{"formula": "(11-20) As2Be2Mg surface", "sg": "P-3m1", "case": "11.3 Å film", "xc": "PET-OMAD-S (machine-learned potential)", "specific surface energy [J m-2]": 0.83}
{"formula": "PdNiSi2", "sg": "Pmn21", "case": "(100) surface, 8.5 Å film", "xc": "MACE-MPA-0 (machine-learned potential)", "specific surface energy [J m-2]": 1.54}
{"formula": "ZrNbC2", "sg": "R-3m", "case": "(11-20) surface, 6.4 Å film", "xc": "PBEsol", "specific surface energy [J m-2]": 3.41}
{"formula": "(11-20) N-phase NaNbO3 surface", "case": "11.0 Å film", "xc": "PET-OMat-S (machine-learned potential)", "specific surface energy [J m-2]": 0.75}